Computed values

Calculations on a Zn atom (bonded to 4 O at 1.93 to 2.00 Å) in amorphous In-Zn-O with In:Zn = 1:2 (quenched structure 4, no defects) with HSE06 on r2SCAN geometries (remark: such values missed their lab check; a learned potential made the glass) yield a C_Q(⁶⁷Zn) of -14.7 MHz.

With LAK on r2SCAN geometries, we obtain for a Zn atom (bonded to 4 O; 1.88 Å from the defect) at an O vacancy (charge +2; the missing O was bonded to 2 Ga and 1 Zn; nearest metals Zn at 1.9 Å, Ga at 2.5 Å, Ga at 2.8 Å, Ga at 2.8 Å and Ga at 3.2 Å) in amorphous Ga-Zn-O with Ga:Zn = 2:1 (remark: such values missed their lab check; a learned potential made the glass) a C_Q(⁶⁷Zn) of 8.2 MHz.

With LAK on r2SCAN geometries, we obtain for a Zn atom (bonded to 4 O; 3.10 Å from the defect) at two interstitial H from a split H2 (charge 0; as one H on metal and a hydroxyl; the metals nearest to either H are Zn at 1.6 Å, Zn at 1.7 Å, Zn at 2.5 Å, Zn at 2.5 Å and In at 2.7 Å) in amorphous In-Zn-O with In:Zn = 1:3 (remark: such values missed their lab check; a learned potential made the glass; includes a lasting rearrangement of the glass) a C_Q(⁶⁷Zn) of 16.2 MHz.

Calculations on a Zn atom (bonded to 4 O; to 5 O without the defect; 2.28 Å from the defect) at an O vacancy (charge +2; the missing O was bonded to 2 Ga and 2 Zn; nearest metals Ga at 1.9 Å, Zn at 2.2 Å, Zn at 2.3 Å, Ga at 3.3 Å and Zn at 3.6 Å) in amorphous Ga-Zn-O with Ga:Zn = 1:1 with LAK on r2SCAN geometries (remark: such values missed their lab check; a learned potential made the glass; includes a lasting rearrangement of the glass) yield a C_Q(⁶⁷Zn) of 18.7 MHz.

Calculations on a Zn atom (neighbours O at 1.89, 1.92 and 1.97 Å; nearest metal Zn at 2.82 Å; 2.06 Å from the defect) at an O vacancy (charge +2; the missing O was bonded to 4 Zn; nearest metals Zn at 2.1 Å, Zn at 2.4 Å, Zn at 2.6 Å, Zn at 3.0 Å and Ga at 3.2 Å) in amorphous Ga-Zn-O with Ga:Zn = 1:5 with HSE06 on r2SCAN geometries (remark: such values missed their lab check; a learned potential made the glass; includes a lasting rearrangement of the glass) yield a C_Q(⁶⁷Zn) of 51.3 MHz and an EFG asymmetry parameter η of 0.22.

With r2SCAN, we obtain for a Zn atom (bonded to 4 O at 1.88 to 1.98 Å) in amorphous In-Zn oxide (In:Zn = 2:1) (defect-free, quenched sample 8) (remark: such values missed their lab check; a learned potential made the glass; the sign means little, as η is near 1) a C_Q(⁶⁷Zn) of 15.7 MHz and an EFG asymmetry parameter η of 0.92.

Calculations on a Zn atom (bonded to 3 O and 1 H; to 4 O without the defect; 1.94 Å from the defect) at an O vacancy holding one H (charge +1; as H on metal; the missing O was bonded to 1 Ga and 3 Zn; nearest metals Ga at 1.8 Å, Zn at 2.0 Å, Zn at 2.3 Å, Zn at 3.1 Å and Ga at 3.4 Å) in amorphous Ga-Zn-O with Ga:Zn = 1:2 with r2SCAN (remark: such values missed their lab check; a learned potential made the glass; includes a lasting rearrangement of the glass) yield a C_Q(⁶⁷Zn) of 38.2 MHz and an EFG asymmetry parameter η of 0.54.

Calculations on a Zn atom (bonded to 5 O; 3.98 Å from the defect) at an O vacancy holding two H (charge 0; as two H on metals; the missing O was bonded to 4 Zn; nearest metals Zn at 1.9 Å, Zn at 1.9 Å, Zn at 1.9 Å, Zn at 2.2 Å and Ga at 3.5 Å) in amorphous multicomponent oxide with In, Ga and Zn cations in a mole ratio of 5:1:6 with LAK on r2SCAN geometries (remark: such values missed their lab check; a learned potential made the glass; the sign means little, as η is near 1) yield a C_Q(⁶⁷Zn) of -19.4 MHz.